When LaNbGe3 [P63/mmc] is calculated with r²SCAN+rVV10, the volume is 21 Å³/atom.
When Hf2N2S [P-3m1] is calculated with r2SCAN meta-GGA, the calculated density is 9.73 g/cc, the E_compound − E_competing phases is 15 meV/atom and the cohesive energy per atom is 7.03 eV atom⁻¹.
When ordered MgTe0.0625Se0.5S0.4375 [I-42m] is calculated with r²SCANh, the magnetic moment per atom is 0.0 μB/atom.
We ran r2SCAN meta-GGA on manganese osmium germanide (Mn2OsGe5) [P-4n2] and found that its maximum local magnetic moment is 3.17 μ_B, its saturation magnetisation μ_0M_s is 0.06 T, its magnitude of the spin polarisation of the Fermi-level density of states is 3 % and its energy by which FM order is favored over the best competing order is -167 meV per magnetic atom.
When nickel aluminum tin oxide (Ni16AlSn15O48) [R3] is calculated with r²SCAN+U, the shear modulus is 70 GPa and the Young modulus is 187 GPa.
When calcium ruthenium nitride (Ca4RuN4) [P-1] is calculated with r2SCAN meta-GGA, the K_0 is 99 GPa.
When the Ca-Ti-Rh compound CaTi2Rh3 [P4/mmm] is calculated with DFT (PBEsol), the shear modulus is 54 GPa and the Young modulus is 141 GPa.
We ran r²SCANh on Ga8Ag16B8OS31 [P1] and found that its volume is 19 Å³/atom.
When the Re-Ir-Ga compound ReIrGa2 [Fm-3m] is calculated with r2SCAN meta-GGA (remark: the magnetic order is undecided), the magnetic moment per atom is 0.1 μB/atom.
We ran r2SCAN meta-GGA on a (11-1)-oriented surface of scandium vanadium gallium germanide (Sc4V23GaGe24) [C2] and found that its γ_surf is 1.8 J m⁻².
We ran r2SCAN meta-GGA on calcium chromium oxide (CaCrO4) [I41/amd] and found that its calculated density is 3.17 g/cc, its E_compound − E_competing phases is -173 meV/atom and its cohesive energy per atom is 5.35 eV atom⁻¹. In the lab, it shows a density of 3.12 g/cm³.
When a (201)-oriented surface of La-Ni-In compound La2Ni2In [P4/mbm] is calculated with r2SCAN meta-GGA, the hydrogen adsorption energy calculated with the r²SCAN functional is -0.68 eV, the sulfur adsorption energy calculated with the r²SCAN functional is -2.66 eV and the r²SCAN adsorption energy difference ΔE_H* − ΔE_S* is 1.98 eV.
We ran r2SCAN meta-GGA on the (010) surface of FeNbO4 [C2/m] and found that its γ_surf is 0.8 J m⁻².
When titanium tantalum nitride (TiTaN) [P4/nmm] is calculated with r2SCAN meta-GGA, the volume is 13 Å³/atom.
When scandium nickel arsenide (ScNi4As2) [P42/mnm] is calculated with r2SCAN meta-GGA, the volume is 13 Å³/atom.
When Y4BBr5 [C2/m] is calculated with r2SCAN meta-GGA, the magnetic moment per atom is 0.0 μB/atom.
When CdGaSbTe [R3m] is calculated with the study of doping limits (r²SCAN+rVV10, against HSE06's band edges), the p-type doping limit relative to the valence band maximum is -0.05 eV and the n-type Fermi-level pinning position below the conduction band edge is -0.37 eV.
When ordered Cd0.2Zn0.8Te [P3m1] is calculated with r2SCAN meta-GGA, the E_f is -0.6 eV atom⁻¹.
We ran RPBE on a (001)-oriented surface of Mg-Zr-Ti compound Mg2Zr2Ti [I4/mmm] and found that its ΔE_C (RPBE) is 2.11 eV.
When hafnium zirconium copper silicide (HfZrCuSi4) [Cmcm] is calculated with r2SCAN meta-GGA, the volume is 16 Å³/atom.
When cerium tantalum oxide (Ce6TaO12) [R-3] is calculated with r2SCAN meta-GGA (remark: the magnetic order is undecided), the maximum local magnetic moment is 0.78 μ_B, the saturation magnetisation μ_0M_s is 0.20 T, the magnitude of the spin polarisation of the Fermi-level density of states is 100 % and the energy by which FM order is favored over the best competing order is 2 meV per magnetic atom.
When SnHgCuAgSe4 [I-4] is calculated with r²SCAN+rVV10, the E_f is -0.3 eV atom⁻¹.
When a (151)-oriented surface of Mn-Pt compound MnPt5 [Cmmm] is calculated with r2SCAN meta-GGA, the γ_surf is 2.0 J m⁻².
When a (100)-oriented surface of hafnium zirconium nitride (Hf3Zr6N) [Cmc21] is calculated with r2SCAN meta-GGA, the work function φ is 3.1 eV.